Calculations on an O atom (bonded to 4 Zn; 2.95 Å from the defect) at interstitial H (charge -1; as a hydroxyl; nearest metals Zn at 2.2 Å, Zn at 2.4 Å, Zn at 2.5 Å, Zn at 2.5 Å and Zn at 2.6 Å) in amorphous In-Zn mixed oxide with a molar In-to-Zn ratio of 1:2 with r²SCAN (remark: not checked against measurements; a learned potential made the glass; it may ionize in a larger cell; metals trap two of the electrons, and in HSE06 such forms are almost never as stable as charge +1; includes a lasting rearrangement of the glass; without the cell's charged background, about 0.2 eV higher per unit of positive charge; with the core hole its sign may differ) yield a ΔE_B(O 1s, initial state) with respect to the pristine-film O average of 0.05 eV and an initial-state chemical shift of the O 1s XPS binding energy from the same atom's defect-free value of 0.12 eV.
With harmonic transition-state theory on rev-vdW-DF2, we obtain for the reaction Zr(CH3NCH2)(N(CH3)2)2(Cp)* → Zr(N(CH3)2)2(Cp)* + CH3NCH2* on Al-terminated D023-ZrAl3(110) (remark: this method missed its lab check on barriers) a log10(k_1/s⁻¹), forward step, T = 200 °C of 5.6, a log10(k_1/s⁻¹), forward step, T = 300 °C of 6.8, a log10(k_1/s⁻¹), forward step, T = 400 °C of 7.6 and a log10(k_rev/s⁻¹) at 300 °C, per site at unit coverages of 1.9.
Calculations on a C atom (in C3H9NOZr; bonded to 2 H, N and C) of the adsorbed product of the step (O)2Zr(NEtMe)2* + H2O → (O)2Zr(NEtMe)(OH)* + HNEtMe (earlier: Zr(NEtMe)4 binds at O-H and loses NEtMe as HNEtMe, then the grafted group loses NEtMe as HNEtMe to another O-H) on OH-terminated m-ZrO2(-111) (4.5 bridging OH nm⁻²) (θ = 0.75 nm⁻²) with PBEsol ΔSCF on r2SCAN+rVV10 geometries (remark: its lab check passed, but had no case like this; the product may have lower forms) yield a BE(C 1s) relative to E_vac of the surface prior to adsorption (single-line experimental calibration) of 290.33 eV.
With rev-vdW-DF2, we obtain for a bilayer of GaSe-type GaInS2 (S-In-Ga-S from the bottom) on SnSe2 sliding from AbC AbbA to AbC BccB stacking (site order bottom to top, uppercase = anion, coherently strained layers) (remark: not checked against measurements) a unit-cell parameter of 3.783 Å, a change in the vacuum-to-vacuum electric potential difference, top minus bottom of 5.2 mV and a switchable P_2D (half the absolute change in vertical dipole per area) of 0.023 pC/m.
Calculations on Zn on Hf's site near the interface of amorphous HfO2 on amorphous InGa3Zn2O8 (2.5 Å into the amorphous HfO2 from interface 2, at a site bonded to 6 O) with HISS (remark: one site in one model; a metastable level in HSE06; includes a wider rearrangement of the stack; involves a charge at which the stack's own anions bond to each other; the same calculation in HSE06 missed its lab check) yield a (+2/+1) charge transition level above the a-InGa3Zn2O8 VBM of 2.18 eV.
Calculations on the reaction SiClOCH(CH3)2* → CH3CH(CH3)O* + SiCl* on Si/Ti-terminated C54-TiSi2(131) (axes a < b < c) with r2SCAN+rVV10//rev-vdW-DF2 (remark: not checked against measurements) yield an energy change of the surface reaction, each species adsorbed on its own of 0.11 eV.
Calculations on [Mn(C4H3O6)(H2O)3]⁻ in aqueous solution (octahedral, sextet, ligand bound by 1 alcohol O and 2 carboxyl O, protonated at alcohol O; ligand, in any protonation state: L-tartrate) with ωB97M-V/SMD//B3LYP-D4 with no outer waters yield a WBI(Mn–O_alcohol) of 0.27, a Mn–ligand Wiberg bond order (carboxyl O donor) of 0.16 and a Wiberg index of the manganese–water bond of 0.13.
Calculations on the etch step HF(g) → F (on 1 Ga) + H (on 1 As) (HF splitting its H-F bond, starting over Ga and As) on uncovered In0.5Ga0.5As (110) crystal face (1.46 nm² slab model) with transition-state theory on rev-vdW-DF2//r2SCAN+rVV10 (remark: not checked against measurements; the alloy is an ordered stand-in) yield a decadic logarithm of the barrier-crossing frequency per vacant site in s⁻¹ from the gas at 1 Torr and 600 °C of 4.6, a log₁₀ of the surface reaction rate constant k (s⁻¹) from the adsorbed state at 25 °C of 10.2, a log₁₀ of the surface reaction rate constant k (s⁻¹) from the adsorbed state at 250 °C of 11.1 and a log₁₀ of the surface reaction rate constant k (s⁻¹) from the adsorbed state at 600 °C of 11.6.
Calculations on the removal of one surface atom as H2O(g) on initially bare α-MoO3(010), after adsorbing 3.1 HCl per nm² (1.29 nm² cell) with HSE06//r2SCAN+rVV10 (remark: not checked against measurements; a rebuilt layer, which a real surface needn't reach; an upper bound; the slab may be too thin) yield a ΔE_rem (minimum over sites found, any ligands supplied by the surface) of 0.87 eV.
Calculations on the oxidation of Si(SiH3)(SnH3)(OH)-H (a cluster analogue of SiGeSn) at its Si-H bond by ethaneperoxoic acid in aqueous media (with 3 extra water molecules treated explicitly, 1 mol L⁻¹ etchant, oxidation via a multistep mechanism) with r2SCAN-D4/SMD//B3LYP-D4 (remark: this method missed its lab check) yield a free energy of intermediate 1 (adduct) at 25 °C with respect to the separated reactants of 43.5 kJ/mol, a ΔG‡ of TS2 (2 H transfers) measured from the separated reactants at 25 °C of 60.5 kJ/mol, a relative Gibbs energy of the adduct INT2 (25 °C, separated reactants as zero) of 32.2 kJ/mol and a Gibbs energy of the third transition state relative to the separated reactants (H-O forms, Si-H breaks, O-O breaks and 3 H transfers, 25 °C) of 51.9 kJ/mol.
Calculations on the gas-phase ligand exchange Rh(EtCp)(chd) + AlH3 → RhH(chd) + AlH2(EtCp) (chd: 1,3-cyclohexadiene) with ωB97M-V//ωB97X-D3(BJ) (remark: not checked against measurements) yield a TS enthalpy at 298 K relative to separated reactants (singlet pathway, step 1 of 2) of 11.1 kJ/mol.
Calculations on an O atom (bonded to 1 In and 3 Ga; 2.97 Å from the defect) at an O vacancy holding one H (charge +1; as H on metal; the missing O was bonded to 1 In, 1 Ga and 2 Zn; nearest metals Zn at 1.9 Å, Zn at 2.0 Å, Ga at 2.1 Å, In at 2.4 Å and In at 3.3 Å) in In-Ga-Zn oxide (amorphous, 2:3:1 metal atomic ratio) with r²SCAN (remark: not checked against measurements; a learned potential made the glass; without the cell's charged background, about 0.2 eV higher per unit of positive charge; with the core hole its sign may differ) yield a ΔE_B(O 1s, initial state) with respect to the pristine-film O average of 0.64 eV and an initial-state chemical shift of the O 1s XPS binding energy from the same atom's defect-free value of 0.13 eV.
With HSE06-D3(BJ) on r2SCAN+rVV10 geometries, we obtain for an isolated Ar atom on free-standing pristine single-layer 1H-WSe2 (remark: r2SCAN+rVV10 missed its lab check on the few such cases measured; bonds of the sheet break open; new bonds form within the sheet; assumes that the spin changes freely; partly strain, at r2SCAN+rVV10's lattice constant) an E_a for membrane permeation (from the physisorbed state) of 9.96 eV and an energy barrier from the in-pore well to the highest point of the permeation path of 0.013 eV.
Calculations on H diffusion along the coincidence interface of Cu(111) with Ru(0001) (commensurate 13:12 supercell, rotated 16.1°, with Ru strained -2.7%/-2.7%) with RPBE (remark: the same calculation in r2SCAN missed its lab check; an idealized interface) yield an E(substitutional H) − E(most stable H state there) of 0.08 eV and an energy of the H interstitial relative to the lowest-energy H configuration there of 0.00 eV.
Calculations on a Ga atom (with a share of the trapped electrons; neighbours O at 1.85, 1.87 and 1.96 Å; nearest metal Zn at 2.64 Å; 1.7 Å from the defect) at an O vacancy (charge 0; the missing O was bonded to 2 Ga and 1 Zn; nearest metals Zn at 1.6 Å, Ga at 1.7 Å, Ga at 1.7 Å, Ga at 3.2 Å and Ga at 3.7 Å) in amorphous Ga-Zn mixed oxide with a molar Ga-to-Zn ratio of 5:1 with r²SCAN (remark: a learned potential made the glass) yield a Δn_s in the atomic sphere relative to the same atom without the defect of 0.07.
With RPBE//r2SCAN+rVV10, we obtain for the reaction 1/2 Cl2(g) → Cl(surface) on Cl-covered Si(111) at 15.6 Cl atoms/nm², starting from the clean (2×2) reconstruction with adatoms and rest atoms (A = 1.53 nm² per surface cell) (remark: r2SCAN+rVV10 missed its lab check on metals; a rebuilt layer, which a real surface needn't reach) an integral reaction energy at this coverage, averaged from zero coverage of -1.59 eV and a mean differential reaction energy over the coverage step from 11.7 per nm² to this coverage of -0.76 eV.
Calculations on dissociation of adsorbed CHCHCH into CHCHC* and H* on Si-terminated Mo5Si3(110) with harmonic transition-state theory on rev-vdW-DF2 (remark: this method missed its lab check on barriers; the barrier may be too low, as DFT didn't follow the whole path; the barrier may be far too high, as the path may not begin at the reactant's lowest pose) yield a log10(k_1/s⁻¹), forward step, T = 200 °C of 3.4, a log10(k_1/s⁻¹), forward step, T = 300 °C of 5.1, a log10(k_1/s⁻¹), forward step, T = 400 °C of 6.3 and a log10(k_rev/s⁻¹) at 300 °C, per site at unit coverages of 5.5.
Calculations on an O atom (neighbours Ga at 1.84 Å (which has 4 O), Ga at 1.90 Å (4 O), In at 2.24 Å (4 O); 3.72 Å from the defect) at an O vacancy holding one H (charge 0; as H on metal; the missing O was bonded to 3 In and 1 Zn; nearest metals Zn at 1.8 Å, In at 1.9 Å, In at 2.3 Å, In at 2.3 Å and Ga at 3.5 Å) in amorphous InGaZnO4 with r²SCAN (remark: a learned potential made the glass; it may ionize in a larger cell; this form is never the stable one in HSE06) yield a l = 0 component of the spin population in the atom's PAW augmentation sphere of 0.007 electrons and a p contribution to the atom's net spin in its projector augmented-wave (PAW) sphere of 0.028 electrons.
With r2SCAN+rVV10, we obtain for cleavage along the (10-10) plane of HfSe2 [#164] (1T polytype, cleaved between atomic planes 1.08 Å apart, Se-terminated on both sides) a decohesion stress at 1.05 Å opening without atomic relaxation of 10.3 GPa, a decohesion stress at 1.4 Å opening without atomic relaxation of 6.86 GPa, a decohesion stress at 1.9 Å opening without atomic relaxation of 3.61 GPa, a decohesion stress at 2.6 Å opening without atomic relaxation of 1.63 GPa and a decohesion stress at 3.6 Å opening without atomic relaxation of 0.63 GPa.
With LAK on r2SCAN geometries, we obtain for InAlP2 (P-4m2) with 3.12% of the P sites occupied by Ge (6.8×10²⁰ cm⁻³) (atomically ordered alloy, neutral dopants on a regular lattice, r2SCAN cell of the dopant-free crystal, SOC off) (remark: not checked against measurements) a spin magnetic moment per dopant atom of 1 μ_B, a local magnetization on Ge of 0.21 μ_B and a mag. moment on the atoms bonded to Ge of 0.14 μ_B.
Calculations on cleavage of Si2H6* to 2 SiH3* on Si-terminated NiSi2(111) at 7.8 CO nm⁻² precoverage (lateral cell area: 1.15 nm²) with harmonic transition-state theory on optB88-vdW//rev-vdW-DF2 (remark: the same calculation in rev-vdW-DF2 missed its lab check on clean surfaces' barriers; the surface itself rearranges; the layer rearranges into a lower form than its reference; the layer has a lower arrangement that the search missed; counts from the reactant's rearranged layer; the top may be too high, as its layer is in a higher form than the reactant's; the layer is metastable) yield a log10(k_1/s⁻¹), forward step, T = 200 °C of -3.7, a log10(k_1/s⁻¹), forward step, T = 300 °C of -1.1 and a log10(k_1/s⁻¹), forward step, T = 400 °C of 0.8.
Calculations on a surface Al atom (bonded to 3 N; 2.1 Å below the adsorbate-free surface's top heavy atom) beside intact adsorbed GaMe3 on AlN(0001), with three F for every four top Al atoms (coverage 1.00 per nm²) with PBEsol ΔSCF on r2SCAN+rVV10 geometries (remark: its lab check passed, but had no case like this; the slab has an unscreened polarization field; the slab's own field lowers the top's lines by roughly 0.55 eV against the substrate's; at best metastable, as a reacted form is lower; a bond of the surface opens) yield an Al 2p3/2 core-level shift with respect to the substrate line of 0.71 eV.
Calculations on rock salt AlN with Ga on 16.7% of the cation sites and Y on 16.7% of the cation sites (stress-free, one quasi-random Al32Ga8Y8N48 cell) with r2SCAN+rVV10 yield a mean Bader charge on Al atoms of 2.52 e, a mean Bader charge on Y atoms of 1.99 e, a mean Bader charge on Ga atoms of 1.69 e and a mean Bader charge on N atoms of -2.29 e.
Calculations on a MgO/ZnO superlattice (rock salt, (110) orientation) (1/1 cation-layer repeat, stress σ = 0, SG P4/mmm, axes a_pc ≤ b_pc) with PBEsol on r2SCAN+rVV10 geometries (remark: not checked against measurements) yield an average Born effective charge of O along the a axis of -2.18 e, an average Born effective charge of O along the b axis of -2.18 e and a site-averaged BEC of O along c of -2.19 e.
Calculations on H interstitial near the HfSiO4–Si(001) interface (0.2 Å into the amorphous HfSiO4 from interface 1, the upper (001) face of Si against HfSiO4, bonded to 1 Si at charge +1, bonded to 1 Si at charge -1, Fermi level at the VBM of Si, against H2 molecules) with HISS (remark: one site in one model; its rebonding leaves an atom further out short of a bond; not checked against measurements) yield a formation energy for a defect charge of 0 of 1.09 eV.
Calculations on the reaction H2O(g) → O(surface) + H2(g) on diamond(100)-(2×1), with one H on each dimer atom, after adsorbing 1.0 O per nm² (A = 1.01 nm² per surface cell) with HSE06//r2SCAN+rVV10 (remark: r2SCAN+rVV10 missed its lab check on metals; a rebuilt layer, which a real surface needn't reach) yield an integral reaction energy at this coverage, averaged from zero coverage of 1.04 eV.
Calculations on Pd/Rh(110) (single adatom) with transition-state theory on PBEsol (remark: the same calculation in r2SCAN+rVV10 missed its lab check on barriers) yield a k_hop per path along the easiest direction (T = 25 °C) of 44 s⁻¹, a k_hop per path along the easiest direction (T = 100 °C) of 6000 s⁻¹, a k_hop per path along the easiest direction (T = 250 °C) of 1.6e+06 s⁻¹ and a k_hop per path along the easiest direction (T = 400 °C) of 3.7e+07 s⁻¹.
With r2SCAN+rVV10, we obtain for a bilayer of HfSSe (Se-Hf-S from the bottom) on GaSe sliding from AbbA BcA to AbbA CaB stacking (site order bottom to top, uppercase = anion, coherently strained layers) (remark: not checked against measurements; the shear stress is rough) a peak interlayer shear stress (out of AbbA BcA stacking) of 332 MPa.
With PBEsol on HSE06 geometries, we obtain for Ni_Zn in wurtzite ZnO (charge 0, spin 1, about Cs symmetry, nucleus: Ni with 4 O at 1.96 to 1.99 Å, part of the defect and with the most spin) (remark: transition-metal guests' couplings missed their lab check; much of the isotropic part may be the PAW potential's error; the orbital term is left out, and may be large) an isotropic component of the nickel-61 hyperfine tensor of 61.9 MHz.
With DD-PBE0 on HSE06 geometries, we obtain for the N_O–Y_Ge pair in alpha-quartz GeO2 [#152] (spin-1 center in the 0 charge state, symmetry close to C1) a spin population summed over all Ge atoms of 0.01 electrons, a spin population summed over all N atoms of 1.89 electrons, a spin population summed over all O atoms of 0.11 electrons and a spin population summed over all Y atoms of 0.00 electrons.
Calculations on a Ge dangling bond (backed by two Si and one Ge) near the interface of SiO2 on relaxed Si0.5Ge0.5(001) (0.5 Å into the Si0.5Ge0.5 from interface 2, total charge +1, reaction: Ge-H + H in a bond of the channel → bare Ge + H2) with HISS (remark: one path at one site in one model; the reactants have a lower arrangement; the same calculation in HSE06 missed its lab check) yield a reactant-state energy relative to the separated neutral dangling bond, H2 gas molecule and hole at the top of the Si0.5Ge0.5 valence band of -0.03 eV.
With ωB97M-V/SMD//B3LYP-D4, we obtain for the first transition state in the aqueous oxidation of the Si-H bond of Si(SiH3)(OH)2-H (a cluster model of silicon) by H2O2 with NH3 (3 further explicit waters, etchant at 1 mol/L, its parts already together, multistep oxidation; at this point: Si-O forms) a Wiberg bond index (WBI) for the Si-H bond to the departing group of 0.83, an IAO atomic charge at the Si centre of 1.21 e, a net atomic charge of the leaving H from IAO population analysis of -0.25 e and a WBI of the forming Si–O bond of 0.18.